Na2Zn2CSe (P4mm), uniaxially strained by -1.2% along [001] by HSE06@PBE => calculated band gap 1.26 eV
Al4NPAs2 (R3m) by r2SCAN (remark: doubtful: the gap is so narrow that the bands may be crossed or inverted) => calculated band gap 0.12 eV